Computed values

## MoO2Cl2* dissociation into MoO2Cl* and Cl* on Si-terminated Mo3Si(110) with 5.9 preadsorbed I atoms per nm², slab cell with a surface area of 1.35 nm²
RPBE//rev-vdW-DF2 results
remark: the barrier may be far too high, as the path may not begin at the reactant's lowest pose; the layer rearranges into a higher form than its reference, and a lower one may exist; the reactant is unbound in this method, so this means little
activation barrier from the adsorbed reactant: 1.37 eV

## the reaction Sc(CH3C(O)CHC(CH2)O)* → Sc* + CH3C(O)CHC(CH2)O* on Sc/Si-terminated ScSi(010) (axes c < a < b)
optB88-vdW//rev-vdW-DF2 results
remark: the same calculation in rev-vdW-DF2 missed its lab check; the saddle has no imaginary mode on a rigid slab
activation barrier from the adsorbed reactant: 1.86 eV

## reaction Ni(CH3C(CH2)CH3)Cl* → NiCl* + CH3C(CH2)CH3* on Al-terminated Ni2Al3(10-11)
r²SCAN+rVV10//rev-vdW-DF2 results
remark: the same calculation in rev-vdW-DF2 missed its lab check
activation barrier from the adsorbed reactant: 0.85 eV

## AlH(CH3)2* ⟶ AlH(CH3)* + CH3* on Al/Ir-terminated IrAl(110) with a prior CH3 areal density of 7.8 per nm², slab cell with a surface area of 1.02 nm²
r²SCAN+rVV10//rev-vdW-DF2 results
remark: the same calculation in rev-vdW-DF2 missed its lab check on clean surfaces' barriers; an adsorbed state may be short-lived; the saddle has no imaginary mode on a rigid slab; the surface itself rearranges; the layer rearranges into a higher form than its reference, and a lower one may exist
activation barrier from the adsorbed reactant: 1.73 eV

## reaction Ni(EtCp)2* → Ni(EtCp)* + (EtCp)* on Al/Ni-terminated NiAl(110) precovered with 1.8 CH3CH(CH2)CH3 per nm², slab cell with a surface area of 1.64 nm²
rev-vdW-DF2 results
remark: this method missed its lab check on clean surfaces' barriers; DFT didn't follow the whole path
activation barrier from the adsorbed reactant: 0.99 eV
energy of the transition state relative to the gas-phase reactant: -0.21 eV

## the reaction Ta(HN(CH3)2)(N(CH3)2)2(NH)* → Ta(N(CH3)2)2(NH)* + HN(CH3)2* on N-terminated ε-TaN(10-11)
optB88-vdW//rev-vdW-DF2 results
remark: the same calculation in rev-vdW-DF2 missed its lab check
activation barrier from the adsorbed reactant: 0.40 eV

## the reaction HCHO* → CH2* + O* on Ru(0001) precovered with 11.8 F per nm², 1.02 nm² cell
rev-vdW-DF2 results
remark: this method missed its lab check on clean surfaces' barriers; the barrier may be far too high, as the path may not begin at the reactant's lowest pose
activation barrier from the adsorbed reactant: 2.12 eV
reverse activation barrier from the separately adsorbed products: 1.50 eV
energy of the transition state relative to the gas-phase reactant: 0.93 eV
energy of the transition state less that on the clean surface, both relative to the gas: 1.49 eV

## the reaction SiCl4* → SiCl3* + Cl* on Si-terminated IrSi(011) (axes b < a < c) precovered with 3.8 PF3 per nm², 1.57 nm² cell
r²SCAN+rVV10//rev-vdW-DF2 results
remark: the same calculation in rev-vdW-DF2 missed its lab check on clean surfaces' barriers
activation barrier from the adsorbed reactant: 1.52 eV
energy of the transition state relative to the gas-phase reactant: 1.02 eV
energy of the transition state less that on the clean surface, both relative to the gas: 0.73 eV